Calculated properties

When a sheet of Bi2STeI2 (Pm) (3 layers) is calculated with HISS+SOC (remark: doubtful), the ionization energy is 6.7 eV.